DFT results

[r2SCAN + harmonic transition-state theory] Si dangling bond bonded to two C atoms and one N atom near the interface between nitrided SiO2 and 4H-SiC(11-20), 0.6 Å into the 4H-SiC from interface 1, total charge 0, reaction: Si-F + H2O → Si-OH + HF (remark: one path at one site in one model; an end point may not be fully relaxed; the reactants have a lower arrangement; only H's modes are counted, with one too many at the saddle; no tunnelling; not checked against measurements): hydrogen/deuterium rate ratio of the forward reaction at 125 °C = 2.8, hydrogen/deuterium rate ratio of the forward reaction at 400 °C = 1.7
[r2SCAN + harmonic transition-state theory] V_O near the a-HfO2/a-InGa3Zn2O8 interface, 1.4 Å into the amorphous InGa3Zn2O8 from interface 1, total charge +2, reaction: H in the O vacancy + H on a nearby anion → the vacancy + H2 (remark: one path at one site in one model; only H's modes are counted; no tunnelling; not checked against measurements): hydrogen/deuterium rate ratio of the forward reaction at 125 °C = 3.3, hydrogen/deuterium rate ratio of the forward reaction at 400 °C = 2.2, kinetic isotope effect on the reverse rate constant, k_H/k_D, at 125 °C = 2.4, kinetic isotope effect on the reverse rate constant, k_H/k_D, at 400 °C = 2.1
[r2SCAN + harmonic transition-state theory] O vacancy close to the Si(001)/Si4O5N2 interface, 0.3 Å into the amorphous Si4O5N2 from interface 1, total charge 0, reaction: Si-Si + NH3 → Si-NH2 + H-Si (remark: one path at one site in one model; an end point may not be fully relaxed; more than one step, with one saddle converged; only H's modes are counted; no tunnelling; not checked against measurements): hydrogen/deuterium rate ratio of the forward reaction at 125 °C = 5.4, hydrogen/deuterium rate ratio of the forward reaction at 400 °C = 2.8, kinetic isotope effect on the reverse rate constant, k_H/k_D, at 125 °C = 2.1, kinetic isotope effect on the reverse rate constant, k_H/k_D, at 400 °C = 1.7
[r2SCAN + harmonic transition-state theory] normal O site near the interface of an amorphous HfO2 film on amorphous InGaZnO4, 0.1 Å into the amorphous InGaZnO4 from interface 2, total charge +1, reaction: O-H → H on another O, sought towards the channel's middle (remark: one path at one site in one model; only H's modes are counted; no tunnelling; not checked against measurements): hydrogen/deuterium rate ratio of the forward reaction at 125 °C = 1.3, hydrogen/deuterium rate ratio of the forward reaction at 400 °C = 1.3, kinetic isotope effect on the reverse rate constant, k_H/k_D, at 125 °C = 1.5, kinetic isotope effect on the reverse rate constant, k_H/k_D, at 400 °C = 1.5
[r2SCAN + harmonic transition-state theory] Ge dangling bond backed by two Ge atoms and one Si atom near the interface of SiO2 on Si0.25Ge0.75(001) at its own lattice constant, 0.5 Å into the Si0.25Ge0.75 from interface 2, total charge 0, reaction: Ge-H → bare Ge + H in a nearby bond (remark: one path at one site in one model; only H's modes are counted; no tunnelling; the same calculation in HSE06 missed its lab check): hydrogen/deuterium rate ratio of the forward reaction at 125 °C = 1.8, hydrogen/deuterium rate ratio of the forward reaction at 400 °C = 1.6
[r2SCAN + harmonic transition-state theory] •Si≡N3 defect near the interface of Si3N4 on polar-face Al0.25Ga0.75N, 1.0 Å into the amorphous Si3N4 from interface 2, the N face, (000-1), of Al0.25Ga0.75N against Si3N4, total charge 0, reaction: Si• + H2 → Si-H + H (remark: one path at one site in one model; only H's modes are counted; no tunnelling; not checked against measurements): hydrogen/deuterium rate ratio of the forward reaction at 125 °C = 4.9, hydrogen/deuterium rate ratio of the forward reaction at 400 °C = 2.9
[r2SCAN + harmonic transition-state theory] Si0.75Ge0.25(001)/SiO2 interface with Si0.75Ge0.25 pseudomorphically strained to Si, Si dangling bond (backed by two Si and one Ge, a model of the Pb1 centre) near the interface, 1.0 Å into the Si0.75Ge0.25 from interface 1, total charge 0, reaction: Si• + HCl → Si-Cl + H (remark: one path at one site in one model; a route with other bond changes is lower; only H's modes are counted; no tunnelling; not checked against measurements): hydrogen/deuterium rate ratio of the forward reaction at 125 °C = 4.3, hydrogen/deuterium rate ratio of the forward reaction at 400 °C = 2.4, kinetic isotope effect on the reverse rate constant, k_H/k_D, at 125 °C = 1.3, kinetic isotope effect on the reverse rate constant, k_H/k_D, at 400 °C = 1.4
[r2SCAN + harmonic transition-state theory] V_O near the a-SiO2/a-InGaZnO4 interface, 3.1 Å into the amorphous InGaZnO4 from interface 2, total charge +1, reaction: H in the O vacancy → the vacancy + H on a nearby anion (remark: one path at one site in one model; only H's modes are counted; no tunnelling; not checked against measurements): hydrogen/deuterium rate ratio of the forward reaction at 125 °C = 1.9, hydrogen/deuterium rate ratio of the forward reaction at 400 °C = 1.6